Calculated properties

When the (110) facet of tetragonal Y2IrIn in #123 (12.1 Å slab) is calculated with BEEF-vdW (remark: doubtful), the density of states within about 0.2 eV of the Fermi energy is 0.641 states/eV per atom. We ran DFT-r2SCAN on rhombohedral Ba4La3YTe8 in #166 and found that its lattice constant a is 9.375 Å and its unit-cell parameter c is 23.72 Å. We ran optB88-vdW+U on an As-on-O substitution in cubic FeMoO4 in #216 (1 of 16 replaced) and found that its density of states within about 0.4 eV of the Fermi energy is 0.065 states/eV per atom, its spin polarisation of the electronic states near the Fermi level is -55.05 % and its largest atomic spin magnetic moment is 3.727 μ_B. When the (11-20) surface of Zr3N4 in R-3m (8.5 Å film) is calculated with DFT-r2SCAN, the E_vac − E_CBM is 2.17 eV. We ran DFT-r2SCAN on the (10-10) surface of NiAgCu4 in P-3m1 (9.0 Å film) and found that its work function Φ is 4.51 eV. We ran DFT-PBEsol on monoclinic CaMgAuAl in #12 and found that its average volume per atom is 21.6 A^3/atom. When orthorhombic Pd2SnP in #62 is calculated with MS-B86bl, the density of states within about 0.4 eV of the Fermi energy is 0.284 states/eV per atom. We ran DFT-r2SCAN on a neutral Ge vacancy in alpha-cristobalite GeO2 in P41212 (24-atom cell, O-rich) and found that its ΔEf is 6.74 eV. We ran optB88-vdW on a Li-on-Na substitution in cubic KNaTa2O6 in #225 (1 of 4 replaced) (remark: doubtful: it includes the strain energy of another functional's geometry) and found that its energy of substitution is 0.15 eV. When a Nb-on-Al substitution in cubic TiAl3 (1 of 24 replaced) is calculated with vdW-DF2, the density of states within about 0.4 eV of the Fermi energy is 0.521 states/eV per atom. We ran PET-OMAD-S (machine-learned potential) on a neutral Cu-on-Mg antisite (next to 1 Cu, 12 Mg and 1 Y) in Mg11YCu in C2/m (52-atom cell, from the pure elements) and found that its ΔEf is 0.40 eV. When hexagonal NaSrBi in #189 is calculated with DFT-PBEsol, the elastic modulus C33 is 60.24 GPa, the elastic modulus C44 is 23.54 GPa, the polycrystalline Poisson's ratio ν (Hill average) is 0.205, the isotropic aggregate VP is 3.202 km/s, the transverse elastic wave velocity in the polycrystal is 1.951 km/s and the elastic Debye temperature θD is 200.7 K. We ran DFT-PBEsol on monoclinic RbKIn2Sb2H2 in #6 and found that its average volume per atom is 28.8 A^3/atom. We ran optPBE-vdW on S substituting for As in CdSnGePAs in P1 (1 in 7) (remark: doubtful: it includes the strain energy of another functional's geometry) and found that its energy of substitution is -0.70 eV. When a neutral Al vacancy (site 5 of 6) in trigonal Al6PAs3Sb2 in #156 (48 atoms per supercell, pure elements as reference) is calculated with MACE-MPA-0 (machine-learned potential), the ΔEf is 2.45 eV. We ran DFT-PBEsol on a Cr-on-Cu substitution (site 1 of 2) in triclinic CuPtF6 in #2 (1 of 6 replaced) and found that its total magnetic moment per cell is 7 μ_B and its largest atomic spin magnetic moment is 2.447 μ_B. When an Au-on-Cu substitution (next to 3 Co and 9 Cu) in rhombohedral CoCu in #166 (6.25% Au substitution) is calculated with DFT-PBEsol, the density of states within about 0.4 eV of the Fermi energy is 0.733 states/eV per atom, the spin polarisation of the electronic states near the Fermi level is -49.77 %, the total magnetic moment per cell is 25.92 μ_B and the largest atomic spin magnetic moment is 1.694 μ_B. We ran PET-OMat-S (machine-learned potential) on As substituting for Ge (site 5 of 8) in Sn3Si5Ge8 in R3m (1 in 24) and found that its energy of substitution is 0.33 eV. We ran SevenNet-0 (machine-learned potential) on tetragonal SrNbNO2 in #108 and found that its average volume per atom is 13.7 A^3/atom. We ran BEEF-vdW on a neutral Y-on-Ir antisite in Y2Ir3Ga in P63/mmc (36-atom cell) and found that its density of states within about 0.4 eV of the Fermi energy is 0.623 states/eV per atom. We ran rSCAN on CuAl2AsSe2 in F222 and found that its effective mass of electrons is 0.20 mₑ. We ran PET-OMat-S (machine-learned potential) on a Ge-on-P substitution in montebrasite (LiHAlPO5) (1 of 4 replaced) and found that its energy of substitution is 4.80 eV. When Ta substituting for Ag (5-fold site) in Ag6SiSO8 in I41/amd (1 in 12) is calculated with AM05 (remark: doubtful: it includes the strain energy of another functional's geometry), the energy of substitution is -2.29 eV. When a neutral Pt-on-Rh antisite defect in orthorhombic RhPt2B in #59 (32-atom simulation cell) is calculated with BEEF-vdW, the density of states within about 0.4 eV of the Fermi energy is 0.665 states/eV per atom.